Computed values

[rev-vdW-DF2//r2SCAN+rVV10] a-SiO2 with an OH site density of 4.1 sites/nm², reaction [C4H10O2Si]H* + MoCl5 → [C4H10O2Si]MoCl4* + HCl at a full inhibitor layer of butyltrihydroxysilane (bound by Si(nBu)(OH)3 + H* → SiC4H11O2* + H2O; 2.8 per nm²), less one molecule per cell,, A = 1.45 nm² per cell (remark: not checked against measurements; an unconfirmed saddle; one patch of a glass that a learned potential made; the slab has a lower form): apparent barrier (transition state vs. separated reactants) = -0.10 eV, activation energy from the adsorbed state = 1.11 eV
[optB88-vdW//r2SCAN+rVV10] bare TiN(100) slab, reaction WF6 → WF5* + F* at a full inhibitor layer of aniline (bound by aniline → C6H6N* + ½ H2; 4.5 per nm²), less one molecule per cell,, A = 1.78 nm² per cell (remark: not checked against measurements; the top may be a constrained point on the way into the layer): apparent barrier (transition state vs. separated reactants) = -0.59 eV, transition-state destabilization by the inhibitor (positive if raised), inhibited minus uninhibited surface at their respective best sites = 2.05 eV
[optB88-vdW//r2SCAN+rVV10] a-Al2O3 with an OH site density of 7.2 sites/nm², reaction O-[C3H9Si]* + Hf(NMe2)4 → O-Hf(NMe2)3* + [C3H9Si]NMe2 (Hf(NMe2)4 = tetrakis(dimethylamido)hafnium) at a full inhibitor layer of (dimethylamino)trimethylsilane (bound by SiMe3(NMe2) + H* → SiC3H9* + C2H7N; 2.7 per nm²), less one molecule per cell,, A = 1.11 nm² per cell (remark: not checked against measurements; one patch of a glass that a learned potential made; the slab has a lower form): apparent barrier (transition state vs. separated reactants) = -0.05 eV, activation energy from the adsorbed state = 1.33 eV, adsorbed-product state energy with respect to the isolated reactants = -0.98 eV, ΔE_r for non-interacting reactants going to non-interacting products = -0.55 eV
[rev-vdW-DF2//r2SCAN+rVV10] β-Si3N4(0001) with surface group densities of 6.0 nm⁻² (OH) and 6.0 nm⁻² (NH), reaction O-H* + Ru(EtCp)2 → O-Ru(EtCp)* + EtCpH (Ru(EtCp)2 = bis(ethylcyclopentadienyl)ruthenium) at a full inhibitor layer of (dimethylamino)trimethylsilane (bound by SiMe3(NMe2) + H* → SiC3H9* + C2H7N; 2.0 per nm²), A = 1.50 nm² per cell (remark: not checked against measurements; an unconfirmed saddle; the slab has a lower form): apparent barrier (transition state vs. separated reactants) = 2.89 eV, activation energy from the adsorbed state = 3.45 eV, transition-state destabilization by the inhibitor (positive if raised), inhibited minus uninhibited surface at their respective best sites = 2.04 eV
[ωB97M-V//r2SCAN+rVV10] a-HfO2 with an OH site density of 6.7 sites/nm², reaction O-H* + HfCp(NMe2)3 → O-Hf(C5H5)(NMe2)2* + HNMe2 (HfCp(NMe2)3 = (cyclopentadienyl)tris(dimethylamido)hafnium) at a full inhibitor layer of (dimethylamino)trimethylsilane (bound by SiMe3(NMe2) + H* → SiC3H9* + C2H7N; 2.5 per nm²), less one molecule per cell,, A = 1.19 nm² per cell (remark: not checked against measurements; one patch of a glass that a learned potential made): apparent barrier (transition state vs. separated reactants) = -0.62 eV, activation energy from the adsorbed state = 0.67 eV, transition-state destabilization by the inhibitor (positive if raised), inhibited minus uninhibited surface at their respective best sites = 1.19 eV, adsorbed-product state energy with respect to the isolated reactants = -0.80 eV, ΔE_r for non-interacting reactants going to non-interacting products = -0.89 eV
[rev-vdW-DF2//r2SCAN+rVV10] clean Cu(111) surface, reaction Hf(NMe2)4 → C8H23HfN4* + H* (by C-H scission; Hf(NMe2)4 = tetrakis(dimethylamido)hafnium) at a full inhibitor layer of 2,2,6,6-tetramethyl-3,5-heptanedione (enol) (bound by Hthd → C11H19O2* + ½ H2; 1.3 per nm²), less one molecule per cell,, A = 1.48 nm² per cell (remark: not checked against measurements): apparent barrier (transition state vs. separated reactants) = -0.53 eV, activation energy from the adsorbed state = 0.92 eV, adsorbed-product state energy with respect to the isolated reactants = -0.97 eV
[optB88-vdW//r2SCAN+rVV10] bare Ru(0001), reaction Ru(EtCp)2 → C14H17Ru* + H* (by C-H scission; Ru(EtCp)2 = bis(ethylcyclopentadienyl)ruthenium) at a full inhibitor layer of 1-hexyne (bound by BuCCH → C6H9* + ½ H2; 6.3 per nm²), less one molecule per cell,, 1.57 nm² cell (remark: not checked against measurements): apparent barrier (transition state vs. separated reactants) = 2.09 eV, activation energy from the adsorbed state = 2.91 eV, transition-state destabilization by the inhibitor (positive if raised), inhibited minus uninhibited surface at their respective best sites = 3.77 eV, adsorbed-product state energy with respect to the isolated reactants = 1.89 eV
[r2SCAN+rVV10] clean W(110) surface, reaction Si(OH)(OtBu)3 → Si(OH)(OtBu)2* + OtBu* (Si(OH)(OtBu)3 = tris(tert-butoxy)(hydroxy)silane), A = 1.13 nm² per cell (remark: this method missed its lab check on barriers; crowded by its periodic images): apparent barrier (transition state vs. separated reactants) = -1.87 eV